Q: What does r²SCAN+rVV10 give for InAlSb2 [P3m1]?
A: The volumetric mass density is 5.03 g/cc, the formation energy with respect to competing phases is 24 meV/atom and the cohesive energy per atom is 3.19 eV per atom.